amorphous Ga-Zn oxide (Ga:Zn = 1:5), Ga atom (with a share of the trapped electrons; neighbours O at 1.91, 1.93 and 2.00 Å; nearest metal Zn at 2.60 Å; 1.48 Å from the defect) at an O vacancy (charge 0; the missing O was bonded to 1 Ga and 2 Zn; nearest metals Ga at 1.5 Å, Zn at 1.5 Å, Zn at 2.2 Å, Zn at 3.2 Å and Zn at 3.6 Å) by LAK ΔSCF on r²SCAN geometries (remark: not checked against measurements; a learned potential made the glass) → ΔBE(Ga 2p) relative to the Ga mean in the defect-free film -0.42 eV
monoclinic ZrO2, Os incorporated on the Zr sublattice (OsZr), charge +3, spin 1/2, about C1 symmetry, nucleus: O with 1 Os at 1.96 Å and 2 Zr at 2.16 to 2.17 Å, 1.96 Å from the atom with the most spin by HSE06 hybrid DFT → ¹⁷O HFC principal value Aii (lowest in magnitude) 1.95 MHz, principal component of A(¹⁷O) with the second-largest magnitude 6.81 MHz, ¹⁷O HFC principal value Aii (greatest in magnitude) -12.8 MHz, core-polarization contribution to the ¹⁷O isotropic hyperfine coupling constant 1.64 MHz
amorphous In-Ga-Zn oxide (In:Ga:Zn = 1:4:1), O atom (bonded to 3 Ga at 1.83 to 1.95 Å), defect-free, quenched sample 4 by r²SCAN with semicore states (remark: such values missed their lab check; a learned potential made the glass) → NQCC C_Q for ¹⁷O 4.87 MHz
hydroxyl-covered anatase TiO2(001) with a terminal OH density of 4.7 × 10¹⁴ cm⁻², Ti atom (in C6H15O3Ti; bonded to 3 O, and to 2 O of the surface) of the adsorbed product of the step O-H* + Ti(OEt)4 → O-Ti(OEt)3* + EtOH, coverage = 0.78/nm2 by PBEsol ΔSCF on r²SCAN+rVV10 geometries (remark: its lab check passed, but had no case like this; the real surface's full reconstruction is left out; the product may have lower forms; less sure for a transition metal in a compound) → Ti 2p3/2 relative binding energy (substrate line set to zero) -0.50 eV